Simulation summary

We ran r2SCAN+rVV10 on the etch step H2O2(g) → H2O (near the surface, with no covalent bond to it) + O (on its neighbour Si and the site's own Si), with the surface's Si-Si (the named bond) parted (the first reaction of H2O2 near the Si-Si back bond of (*Si)2SiF2; once the site has reacted with 1 HF) on Si(111):H with one H per top Si (periodic surface cell, 1.15 nm² in area) (remark: this method missed its lab check on barriers; another bond may react more easily) and found that its intrinsic barrier from the adsorbed state is 0.32 eV, its E<sub>TS</sub> relative to the separated reactants is -0.01 eV, its E<sub>b</sub>,rev is 5.32 eV and its overall activation energy, taken as the largest climb from any state to a later one is 0.32 eV.
When the reaction dmbd* → CH3C(CH)C(CH2)CH3* + H* on Ru(0001) (dmbd: 2,3-dimethylbutadiene) is calculated with RPBE//rev-vdW-DF2, the reaction barrier measured from the adsorbed reactant is 0.25 eV and the transition-state energy relative to the gas-phase reactant is -0.43 eV.
When heavily doped Si (Fd-3m) with In substituting for 0.463% of the host atoms (2.3×10²⁰ cm⁻³) (periodically repeated neutral dopants, lattice constants fixed at the undoped r2SCAN values, no SOC) is calculated with DFT-r2SCAN (remark: not checked against measurements), the E<sub>VBM</sub> − E<sub>F</sub> is 0.101 eV and the conduction band minimum relative to the Fermi level is 0.812 eV.
We ran ωB97M-V//PBE0-D3(BJ) on the gas-phase reaction Al(N(CH3)2)2(CH3) → Al(N(CH3)2)2 + CH3 (remark: not checked against measurements) and found that its Δ<sub>r</sub>H(298 K) is 367.5 kJ/mol.
When FeB-type ZrSi (r2SCAN-optimized geometry with lattice parameters b < c < a) is calculated with LAK, the ρ₀λ product along a (constant mean free path approximation) is 31.3 ×10⁻¹⁶ Ω m², the product of bulk resistivity and electron mean free path for current along b, with constant mean free path is 30.2 ×10⁻¹⁶ Ω m², the c-axis ρ₀λ figure of merit in the constant-mean-free-path approximation is 33.0 ×10⁻¹⁶ Ω m² and the ρλ product (constant mean free path, from the direction-averaged conductivity) is 31.5 ×10⁻¹⁶ Ω m².
When an O atom (bonded to 2 Ga and 1 Zn; 2.72 Å from the defect) at interstitial H (charge -1; as H on metal; nearest metals Ga at 1.5 Å, Zn at 1.7 Å, Ga at 2.9 Å, Ga at 3.3 Å and Ga at 3.4 Å) in amorphous In-Ga-Zn oxide (In:Ga:Zn = 1:4:1) is calculated with HSE06 on r2SCAN geometries (remark: such values missed their lab check; a learned potential made the glass; usually not the lowest form at this charge), the C_Q(¹⁷O) is 5.57 MHz.
When the reaction [C5H7O2]* + MoOCl4 → Cl* + [C5H7O2]MoOCl3* at a full inhibitor layer of acetylacetone (enol) (bound by Hacac + OH* → C5H7O2* + H2O; 3.6 per nm²) on amorphous Al<sub>2</sub>O<sub>3</sub> surface bearing 7.2 OH groups per nm² (1.11 nm² of surface per supercell) is calculated with rev-vdW-DF2//r2SCAN+rVV10 (remark: not checked against measurements; a higher saddle may lie on the way; an unconfirmed saddle; one patch of a glass that a learned potential made; the slab has a lower form), the apparent activation energy relative to the separated reactants is 2.37 eV.
We ran DFT-PBEsol on CaTiO<sub>3</sub> in the perovskite structure with 1 Y and 1 F substituting for Ti and O, respectively, per 8 f.u. (lowest-energy configuration found, zero stress, space group P1, pseudocubic axes with a ≤ b ≤ c) (remark: not checked against measurements; includes local shifts around the defects) and found that its mean polar off-centring of titanium along the a axis is 0.060 angstrom, its average Ti polar off-centering along b is 0.066 angstrom and its mean polar displacement Δ_Ti along c is 0.012 angstrom.
We ran r2SCAN on r2SCAN+rVV10 geometries on a surface Cu atom (bonded to 9 Cu, and to Cl and Hf of the adsorbate; 0.1 Å above the adsorbate-free surface's top heavy atom; one of 3 alike) beside intact adsorbed HfCl4 on bare Cu(111) (coverage 1.14 per nm²) and found that its net Bader charge of the copper atom in the ground state is 0.11 e, its final-state Bader charge of Cu, including the core-hole charge is 0.62 e and its initial-state Cu 2p3/2 CLS range over like atoms (max − min) is 0.08 eV.
We ran HSE06 on r2SCAN geometries on an O atom (bonded to 1 Ga and 2 Zn; 1.74 Å from the defect) at interstitial H (charge +1; as a hydroxyl; nearest metals Zn at 2.5 Å, In at 2.6 Å, Zn at 2.6 Å, Ga at 2.7 Å and Zn at 2.9 Å) in low-density amorphous InGaZnO<sub>4</sub> (5.53 g/cm³) (remark: such values missed their lab check; a learned potential made the glass; the structure isn't a minimum in HSE06; includes a lasting rearrangement of the glass) and found that its C_Q(¹⁷O) is 3.70 MHz.
We ran HSE06 on r2SCAN geometries on an O atom (bonded to 1 In and 3 Zn at 1.96 to 2.14 Å) in amorphous In-Ga-Zn oxide (In:Ga:Zn = 3:1:1) (defect-free, quenched sample 4) (remark: such values missed their lab check; a learned potential made the glass) and found that its C_Q(¹⁷O) is 3.59 MHz.
When a surface O atom (bonded to 2 Hf, and to Sn of the adsorbate; 0.6 Å below the adsorbate-free surface's top heavy atom; one of 2 alike) beside the adsorbed product of the step O-H* + Sn(NMe2)4 → O-Sn(NMe2)3* + HNMe2 on hydroxylated monoclinic HfO<sub>2</sub> (001) facet with 7.6 μ-OH groups per nm² (adsorbate coverage of 0.95 per nm²) is calculated with r2SCAN on r2SCAN+rVV10 geometries (remark: the product may have lower forms), the net Bader charge of the oxygen atom in the ground state is -1.31 e, the final-state Bader charge of O, including the core-hole charge is -0.80 e and the initial-state O 1s CLS range over like atoms (max − min) is 0.18 eV.
We ran HSE06-D3(BJ) on r2SCAN+rVV10 geometries on an individual O atom on a suspended single-layer h-BN membrane with an isolated boron monovacancy (at the point of landing) and found that its total magnetic moment μ<sub>tot</sub> (spin contribution) is 1 Bohr magnetons and its calculated band gap at Γ for a periodic sheet of 71 atoms is 3.02 eV.
When the reaction [C4H7O2]* + Mo(CO)6 → [C4H7O2]Mo(CO)5* + CO at a full inhibitor layer of butanoic acid (bound by nPrCOOH + NH2* → C4H7O2* + NH3; 4.3 per nm²), less one molecule per cell, on amorphous Si<sub>3</sub>N<sub>4</sub> with 4.3×10¹⁴ cm⁻² NH<sub>2</sub> and 4.3×10¹⁴ cm⁻² NH (1.16 nm² of surface per supercell) is calculated with rev-vdW-DF2//r2SCAN+rVV10 (remark: not checked against measurements; its edge-sharing tetrahedra may be unusually reactive; one patch of a glass that a learned potential made; the slab has a lower form), the apparent activation energy relative to the separated reactants is 0.89 eV, the transition-state energy relative to the adsorbed state is 1.43 eV, the reaction energy from the separated reactants to the adsorbed products is 0.58 eV and the ΔE<sub>rxn</sub> (separated reactants → separated products) is 0.63 eV.
When magnesium at the Σ5 (210)[001] symmetric tilt grain boundary in fcc iridium (area per solute atom of 0.83 nm²) is calculated with DFT-PBEsol (remark: the same calculation in r2SCAN missed its lab check), the ΔE<sub>seg</sub> for the most stable segregation site, bulk Ir substitutional reference (negative = attractive) is -0.59 eV.
When Gd-doped polar orthorhombic Hf<sub>0.5</sub>Zr<sub>0.5</sub>O<sub>2</sub> (Pca2₁) with Gd on 12.5% of cation sites and charge-compensating vacancies on 3.12% of O sites (coherently strained (001) film, +2% biaxial, disorder represented by one Hf<sub>14</sub>Zr<sub>14</sub>Gd<sub>4</sub>O<sub>62</sub> quasirandom cell, single ferroelectric domain, 1-axis long, 3-axis parallel to the fluorite-referenced polarization) is calculated with DFT (LDA) (remark: not checked against measurements), the piezoelectric constant e<sub>33</sub> is -1.52 C m⁻², the piezoelectric constant e<sub>31</sub> is -0.82 C m⁻², the piezoelectric constant e<sub>32</sub> is -1.17 C m⁻², the piezoelectric constant e<sub>15</sub> is -0.02 C m⁻² and the piezoelectric constant e<sub>24</sub> is 0.59 C m⁻².
We ran DFT-r2SCAN on nitrogen at the oxygen position complexed with copper at an interstitial site (N<sub>O</sub>–Cu<sub>i</sub>) in alpha-quartz SiO<sub>2</sub> (P3<sub>2</sub>21, #154) (charge-state-specific ground-state geometry) (remark: not checked against measurements) and found that its (+1/0) level relative to the valence band maximum is 2.16 eV, its linear pressure coefficient of ε(+1/0) − E<sub>VBM</sub> is 18 meV/GPa and its shift per unit pressure of the (+1/0) trap depth measured from the conduction band edge, E<sub>C</sub> − E<sub>T</sub> is 75 meV/GPa.
We ran PBEsol on r2SCAN geometries on Co migration by the vacancy mechanism in WC (P-6m2) (on W's site, paired with a vacancy of W) (remark: not checked against measurements) and found that its E<sub>b</sub>(solute–vacancy), with E<sub>b</sub> > 0 for attraction is 0.31 eV.
When polar orthorhombic (Pca21) ZrO2 with Al on 12.5% of the cation sites, Ti on 6.25% of the cation sites and compensating vacancies on 3.12% of the O sites (stress-free, one quasi-random Zr26Al4Ti2O62 cell, single domain, axis 1 the long one and 3 along the polarization as counted from fluorite) is calculated with r2SCAN+rVV10 (remark: not checked against measurements), the piezoelectric constant e<sub>33</sub> is -1.85 C m⁻², the piezoelectric constant e<sub>31</sub> is -1.45 C m⁻², the piezoelectric constant e<sub>32</sub> is -1.38 C m⁻², the piezoelectric constant e<sub>15</sub> is -0.25 C m⁻² and the piezoelectric constant e<sub>24</sub> is 0.37 C m⁻².
When O<sub>i</sub> migration in Pt (Fm-3m, #225) is calculated with DFT-r2SCAN (remark: this method missed its lab check on diffusivities; run without spin, though r2SCAN would give the crystal moments), the classical energy barrier to three-dimensional migration (no ZPE) is 1.66 eV and the E<sub>m</sub> (3D diffusion, with ZPE) is 1.62 eV.
When lithium at the gallium position complexed with oxygen at the nitrogen position (LiGa–ON) in wurtzite GaN (charge-state-specific ground-state geometry) is calculated with DFT-HSE06 (remark: not checked against measurements), the (+1/0) level relative to the valence band maximum is 0.18 eV, the linear pressure coefficient of ε(+1/0) − E<sub>VBM</sub> is -10 meV/GPa and the shift per unit pressure of the (+1/0) trap depth measured from the conduction band edge, E<sub>C</sub> − E<sub>T</sub> is 48 meV/GPa.
We ran transition-state theory on r2SCAN+rVV10 on the reaction O-H* + GaMe3 → O-GaMe2* + CH4 (first ligand exchange) on hydroxylated rutile SnO2(110), with 4.7 terminal OH and 4.7 bridging OH per nm² (1.29 nm² cell) (remark: this method missed its lab check on barriers; a higher saddle may lie on the way; sensitive to the slab's thickness) and found that its log₁₀ of the rate of crossing the barrier from the gas, per free site, in s⁻¹, at p = 1 Torr and T = 200 °C is 4.4, its log₁₀ of the rate of crossing the barrier from the gas, per free site, in s⁻¹, at p = 1 Torr and T = 300 °C is 3.6, its log₁₀ of the rate of crossing the barrier from the gas, per free site, in s⁻¹, at p = 1 Torr and T = 400 °C is 3.1, its common logarithm of the rate constant in s⁻¹ for the adsorbed reactant to cross the barrier at 100 °C is 7.7, its common logarithm of the rate constant in s⁻¹ for the adsorbed reactant to cross the barrier at 200 °C is 8.7 and its common logarithm of the rate constant in s⁻¹ for the adsorbed reactant to cross the barrier at 300 °C is 9.4.
When an O atom (bonded to 4 Zn; 3.49 Å from the defect) at an O vacancy holding one H (charge +1; as H on metal; the missing O was bonded to 4 Zn; nearest metals Zn at 1.7 Å, Zn at 2.0 Å, Zn at 2.4 Å, Zn at 2.6 Å and Zn at 3.4 Å) in amorphous In-Zn-O with In:Zn = 1:3 is calculated with DFT-r2SCAN (remark: not checked against measurements; a learned potential made the glass; includes a lasting rearrangement of the glass; without the cell's charged background, about 0.2 eV higher per unit of positive charge; with the core hole its sign may differ), the initial-state O 1s core-level binding energy shift relative to the O average in the defect-free film is -0.09 eV and the initial-state contribution to the O 1s binding energy shift, referenced to the same atom with no defect present is -0.28 eV.
We ran ωB97M-V with measured sublimation enthalpies on the reaction TaCl5(g) + 5 Al(CH3)3(g) → Ta(s) + 5 Al(CH3)2Cl(g) + 5 CH3(g) (remark: this method missed its lab check) and found that its 298 K reaction enthalpy is 5.85 eV.
When one additional F atom incorporated in an amorphous Mo<sub>2</sub>C matrix (most favorable site in a single supercell, 2.15, 2.16 and 2.37 Å from nearby Mo atoms, zero-point energy not included) is calculated with RPBE on rescaled r2SCAN geometries (remark: not checked against measurements; a site's energy may be too low, if the glass itself settled; a most stable site has a host atom moved to another place, and a lower one may have been missed; a learned potential made the glass), the incorporation energy per atom at the most stable site (F<sub>2</sub> gas reference) is -1.60 eV.
We ran DFT-PBEsol on KNbO<sub>3</sub> crystallized in a perovskite lattice ((001) film at +1% biaxial strain, space group Amm2, pseudocubic axes a ≤ b, single domain at 0 K and fixed strain) (remark: the same calculation in r2SCAN+rVV10 missed its lab check; functionals disagree over twofold along one direction; the cell is polar, so this may be a frozen ferroelectric's response) and found that its lowest principal static dielectric constant is 21.4, its second-largest principal static dielectric constant is 31.6 and its maximum static dielectric eigenvalue ε<sub>max</sub> is 380.
We ran r2SCAN+rVV10 on Y-substituted Al<sub>0.75</sub>Sc<sub>0.25</sub>N in the rocksalt structure (Y cation-site fraction 16.7%) (stress-free, Al<sub>28</sub>Sc<sub>12</sub>Y<sub>8</sub>N<sub>48</sub> SQS supercell, one configuration) and found that its N effective coordination number is 5.4 and its mean interatomic distance from N to its bonded neighbors is 2.132 angstrom.
We ran HISS on a regular Si-O bond near the interface of SiO2 on Si(001) (0.7 Å into the amorphous SiO2 from interface 1, total charge 0, reaction: among the atoms of Si-O + H2O, a step that breaks O-H and forms Si-O and O-H) (remark: one path at one site in one model; a more direct path may be much lower; the reactants have a lower arrangement; not checked against measurements) and found that its E<sub>a</sub> (forward) is 1.21 eV.
We ran HSE06 on r2SCAN geometries on an extra Y atom in amorphous Si3N4 (Fermi level at mid-gap) (remark: not checked against measurements; a learned potential made the glass; the guest binds to a flaw of the glass in some cells) and found that its charge state with the lowest formation energy is 1 e.
When a Pca2_1 Hf<sub>0.5</sub>Zr<sub>0.5</sub>O<sub>2</sub> (100) slab in vacuum (6 cation layers) (polar axis: c, ordering: alternate Hf and Zr planes, adsorbate loading per face: 2 H<sub>2</sub>O per 26 Å²) is calculated with r2SCAN+rVV10 (remark: not checked against measurements), the polar displacement at the film centre normalised to bulk, projected on the bulk polarisation direction is 99 %, the magnitude of the in-plane relative cation–anion displacement in the middle of the slab is 0.285 angstrom and the polar displacement of cations relative to anions at the film center, toward the positive surface is 0.006 angstrom.
When the gas-phase dissociative electron attachment e⁻ + Mo(NtBu)H2 → Mo(NtBu)H + H⁻ is calculated with r2SCAN-D4//ωB97X-D3(BJ) (remark: not checked against measurements), the thermochemical onset at 0 K is 2.06 eV.
We ran ωB97M-V/SMD//B3LYP-D4 on the aqueous cleavage of the Ge-Si bond of Ge(SiH3)(OH)2-SiH3 (a cluster model of SiGe) by acid hydrolysis with H3O⁺ (3 further explicit waters, etchant at 1 mol/L, an alternative to the lowest path found, dissociative path) (remark: this method missed its lab check; rough, as a constrained structure stands in for a saddle; probably too high, as the hydronium must stay beside the bond; ωB97M-V's barriers for Ge and SiGe are far above those from measured etch rates) and found that its ΔG‡(25 °C, largest rise from reactants or any earlier minimum) is 206.2 kJ/mol.